Formula, Space group, Case, Functional, Result, measured
tetragonal AuGa3, "P4/nmm, tetragonal", -, DFT (r2SCAN), net magnetic moment 0.0 μB per atom, -
rhombohedral Ca4Y2Mg3Al9, "R-3m, rhombohedral", -, DFT (r2SCAN), formation energy -0.3 eV per atom, -
monoclinic InTeI, "P2_1/c, monoclinic", -, r2SCAN+rVV10, net magnetic moment 0.0 μB per atom, -
cubic CsPaS3, "Pm-3m, cubic", -, an optimally tuned hybrid with spin-orbit coupling, calculated band gap 2.1 eV, -
orthorhombic molybdenum borocarbide, "Cmcm, orthorhombic", -, DFT-PBE, shear modulus 187 GPa; Young's modulus 469 GPa, Young's modulus = 460 GPa (orthorhombic)
rhombohedral Sc2Fe3Co, "R-3m, rhombohedral", transition: Curie, PBE linear response, Curie-Weiss temperature by linear response 1193 K; magnon bandwidth by linear response 807 meV; spin-wave stiffness by linear response 685 meV Å², -
monoclinic K2BeSiS4, "C2, monoclinic", -, DFT (r2SCAN), volume 24 Å³ per atom, -
orthorhombic CaFe2SiN4, "Pmn2_1, orthorhombic", -, DFT (r2SCAN), density 4.14 g/cm³; cohesive energy 5.16 eV/atom, -